First-principles data

Si(nPr)Cl3 adsorbed on amorphous SiO2 with 4.1 Si-CH3 per nm², molecular adsorption, coverage 0.69 nm⁻² by r2SCAN+rVV10 (remark: one small patch, and a learned potential made the glass) -> deformation energy of the surface 0.03 eV, deformation energy of the adsorbate 0.03 eV, interaction energy of the deformed adsorbate and surface -0.63 eV, nonlocal dispersion term of the adsorption energy -0.51 eV
the gas-phase reaction vtms → Si(CH2)(CH3)(CHCH2) + CH4, vtms: vinyltrimethylsilane, SiC5H12 by transition-state theory on r2SCAN-D4//PBE0-D3(BJ) with Lindemann falloff (remark: the same calculation in ωB97M-V missed its lab check on main-group rates) -> log10 of the rate constant in s⁻¹ (300 °C, in 100 Pa of N2) -18.5
4H-SiC (P63mc), P_Si–H_i complex, most favourable atomic arrangement for each defect charge by DFT-r2SCAN (remark: the pair may not be bound; its two charges lie on unlike sites or axes; not checked against measurements) -> transition level above valence band (+2/0) 0.92 eV, pressure coefficient of the transition level's height above the valence band (+2/0) 1 meV/GPa, pressure coefficient of the transition level's depth below the conduction band (+2/0) 2 meV/GPa
thermal ALD of Ni2Si on Ni-terminated δ-Ni2Si(100) (axes b < a < c) from Ni(tmeda)Cl2, then SiH3N(CH3)2, doses: 10 Pa for 2 s then 100 Pa for 10 s, with 5 s purges, tmeda: tetramethylethylenediamine by a mean-field microkinetic model on optB88-vdW//rev-vdW-DF2 (worse than guessing on published processes) (remark: this model missed its lab check; growth from the precursor alone may be false; the model has no sink for the precursor's carbon, so any that stays limits growth; some by-products' volatility is assumed; saturation is unsure, as dense layers rebuild the surface; self-limited growth, off the film's composition, with solid C favoured) -> net Ni growth per cycle (100 °C) 3.2 atoms/nm², net Si growth per cycle (100 °C) 6.4 atoms/nm²
non-crystalline In-Zn oxide of metal composition In:Zn = 1:5, Zn atom (bonded to 4 O; 2.54 Å from the defect) at interstitial H (charge +1; as a hydroxyl; nearest metals Zn at 2.3 Å, Zn at 2.4 Å, Zn at 2.4 Å, Zn at 2.5 Å and Zn at 2.9 Å) by DFT-r2SCAN (remark: not checked against measurements; a learned potential made the glass; includes a lasting rearrangement of the glass; without the cell's charged background, about 0.2 eV higher per unit of positive charge; with the core hole its sign may differ) -> initial-state Zn 1s binding-energy shift (relative to its element's mean in the defect-free film) 0.08 eV, initial-state Zn 1s binding-energy shift (relative to the same atom without the defect) -0.17 eV
diamond cubic Si (Fd-3m), S on Si's site, charge +2, no free-carrier scattering, 1e20 defects/cm³ by PBEsol (partly with r2SCAN force constants) + T-matrix and Boltzmann transport (remark: the same calculation in r2SCAN missed its lab check on dopants that give free carriers; from a small supercell, whose images affect the defect strongly) -> lattice thermal conductivity at 200 K 176 W/(m K), lattice thermal conductivity at 400 K 76.6 W/(m K), lattice thermal conductivity at 600 K 48.9 W/(m K)
gas-phase dissociation SiEt2Cl → SiEtCl + C2H5 by ωB97M-V//ωB97X-D3(BJ) (remark: not checked against measurements) -> bond dissociation energy at 0 K 2.10 eV
layered hexagonal phase of Al0.75Sc0.25N with an yttrium cation fraction of 8.33%, constrained to stay flat, lattice-matched in plane to wurtzite (0001), biaxially strained by +1%, one SQS supercell (Al32Sc12Y4N48) by r2SCAN+rVV10 -> mean Bader charge of Al 2.51 e, mean Bader charge of Y 1.93 e, mean Bader charge of Sc 1.86 e, mean Bader charge of N -2.30 e